* Mg₃MnRh₄ in Pmmm, No. 47: DFT (r2SCAN) density 7.74 g/cm³, energy above competing phases 2 meV/atom, cohesive energy 4.24 eV/atom, states at Fermi level 0.50 per eV per atom
* ErO(NO3) in Aem2: DFT (r2SCAN) (remark: 4f levels left out) computed least direct gap 3.46 eV